Compound  Symmetry  Method  Result
BaZnF6  R-3m  r²SCAN  ab-plane effective electron mass 7.8 m₀
monoclinic Ba2SrCaSe4  P2/m  r2SCAN+rVV10  me* along [10−1] 0.39 m₀; me* along [101] 0.48 m₀; effective electron mass in the b direction 0.48 m₀
orthorhombic TaS2Br  Cmcm  r2SCAN+rVV10  effective mass of electrons along the crystallographic c axis 0.30 m₀; effective electron mass in the a direction 1.6 m₀; effective electron mass in the b direction 16 m₀
tetragonal K2ZnSnSe4  I-42m  r2SCAN+rVV10  ab-plane effective electron mass 0.88 m₀; effective mass of electrons along the crystallographic c axis 0.35 m₀
rhombohedral Ag2ZrBr6  R-3  r2SCAN+rVV10  ab-plane effective electron mass 1.2 m₀
rhombohedral EuSc(BO3)2  R-3  r²SCAN  ab-plane effective electron mass 9.9 m₀; effective mass of electrons along the crystallographic c axis 16 m₀
Sr2Ag(AsO4)2  C2/m  r²SCAN  effective electron mass in the b direction 1.8 m₀; effective electron mass in the a direction 3.5 m₀
orthorhombic Rb6Si10O23  Amm2  r²SCAN  effective mass of electrons along the crystallographic c axis 0.48 m₀; effective electron mass in the b direction 0.48 m₀; effective electron mass in the a direction 0.50 m₀
rhombohedral Tl2GeTe3O12  R-3m  r²SCAN  ab-plane effective electron mass 0.44 m₀; effective mass of electrons along the crystallographic c axis 0.38 m₀
rhombohedral Sm(HCO2)3  R3m  r²SCAN  ab-plane effective electron mass 1.2 m₀; effective mass of electrons along the crystallographic c axis 1.6 m₀
orthorhombic HgScF5  Immm  r2SCAN+rVV10  effective mass of electrons along the crystallographic c axis 0.51 m₀; effective electron mass in the a direction 0.81 m₀; effective electron mass in the b direction 0.95 m₀
orthorhombic Cs2RbInAs2  Ibam  r2SCAN+rVV10  effective electron mass in the a direction 0.17 m₀; effective mass of electrons along the crystallographic c axis 0.19 m₀; effective electron mass in the b direction 0.23 m₀
tetragonal GeO2  I-42d  r²SCAN  ab-plane effective electron mass 0.52 m₀; effective mass of electrons along the crystallographic c axis 0.46 m₀
orthorhombic K2PdAs2  Cmcm  r2SCAN+rVV10  effective electron mass in the a direction 0.42 m₀; effective mass of electrons along the crystallographic c axis 3.2 m₀; effective electron mass in the b direction 7.8 m₀
rhombohedral Cs4YNp3S8  R-3m  r2SCAN+rVV10  ab-plane effective electron mass 0.39 m₀; effective mass of electrons along the crystallographic c axis 0.64 m₀
monoclinic C20H14F2  P2_1/c  r2SCAN+rVV10  effective electron mass in the b direction 2.5 m₀; conduction-band effective mass at 5° from the c axis 3.8 m₀; conduction-band effective mass 5° off the bc-plane normal 8.8 m₀
monoclinic C7H6ClN5Zn  Cc  r2SCAN+rVV10  electron effective mass at 4° from c* 1.6 m₀; effective mass of electrons at an angle of 4° to the crystallographic a axis 8.9 m₀
tetragonal Cs2KPb2Cl7  I4/mmm  r2SCAN+rVV10  ab-plane effective electron mass 0.30 m₀; effective mass of electrons along the crystallographic c axis 6.3 m₀
triclinic C14H15NO2S  P-1  r2SCAN+rVV10  effective electron mass at 14° to the [110] direction 5.1 m₀; effective electron mass at 15° to the [1−10] direction 7.9 m₀; electron effective mass at 4° from c* 38 m₀
Rb4CdCl6  R-3c  r2SCAN+rVV10  ab-plane effective electron mass 0.52 m₀; effective mass of electrons along the crystallographic c axis 0.50 m₀
Zn4MnSe5  I-4  r2SCAN+rVV10  ab-plane effective electron mass 0.18 m₀; effective mass of electrons along the crystallographic c axis 0.20 m₀
tetragonal Cu2FeInSe4  I-42m  r²SCAN  ab-plane effective electron mass 1.3 m₀; effective mass of electrons along the crystallographic c axis 5.2 m₀
monoclinic Na5RhO4  C2/m  r²SCAN  effective electron mass in the b direction 14 m₀; conduction-band effective mass at 19° from the c axis 26 m₀
hexagonal YBr2F  P6_3/mmc  r2SCAN+rVV10  ab-plane effective electron mass 0.69 m₀; effective mass of electrons along the crystallographic c axis 21 m₀
tetragonal Ba8Bi5F  I-4  r2SCAN+rVV10  ab-plane effective electron mass 0.48 m₀; effective mass of electrons along the crystallographic c axis 0.16 m₀
orthorhombic BaYAuSe2S  Cmcm  r2SCAN+rVV10  effective electron mass in the a direction 0.46 m₀; effective mass of electrons along the crystallographic c axis 1.1 m₀; effective electron mass in the b direction 1.2 m₀
triclinic AgHgI2  P-1  r2SCAN+rVV10  effective electron mass at 20° to the [110] direction 0.34 m₀; effective electron mass at 27° to the [1−11] direction 2.1 m₀; effective electron mass at 12° to the [1−1−1] direction 3.8 m₀
triclinic CuNbO3F  P-1  r²SCAN  conduction-band effective mass 20° off the bc-plane normal 9.4 m₀; conduction-band effective mass at 33° from the c axis 17 m₀
rhombohedral Bi2CdTcO6  R3  r²SCAN  ab-plane effective electron mass 0.88 m₀; effective mass of electrons along the crystallographic c axis 0.63 m₀
triclinic Au(O2)F4  P-1  r2SCAN+rVV10  effective electron mass at 5° to the [01−1] direction 1.2 m₀; effective mass of electrons at an angle of 19° to the crystallographic a axis 2.1 m₀; effective electron mass at 25° to the [1−1−1] direction 18 m₀
orthorhombic Sr4RuNbO8  Cmmm  r²SCAN  effective electron mass in the a direction 4.2 m₀; effective mass of electrons along the crystallographic c axis 4.4 m₀
monoclinic YP5  P2_1/m  r²SCAN  conduction-band effective mass 19° off the bc-plane normal 0.34 m₀; conduction-band effective mass at 19° from the c axis 0.45 m₀; effective electron mass in the b direction 1.1 m₀